According to HISS, the (11-20) surface of Na6AsBi (space group P-6m2) (5.2 Å film) has an electron affinity of 2.24 eV.
At the LDA level, tungsten at the vanadium position (W_V) in scheelite-type yttrium orthovanadate (substituted fraction x = 1/4) shows a total spin moment m_s of the cell of 1 μ_B and a maximum local spin moment of 0.338 μ_B.
According to HSE06, the YHfPt4Ga2 (11-20) surface (space group No. 187) (film thickness 10.7 Å) has a calculated band gap of 0.00 eV.
At the PBEsol level, PbTaNbV2O11 (space group No. 160) (remark: doubtful: the cell and its end members may not have kept one structure) shows a PbTa2V2O11–PbNb2V2O11 mixing energy (R-3m endmembers as reference) of -0.905 meV/atom.